Computed values

Calculations on [YF6]³⁻(aq) (octahedral, S = 0) with ωB97M-V/SMD//B3LYP-D4 with no outer waters yield a WBI(Y–F) of 0.47.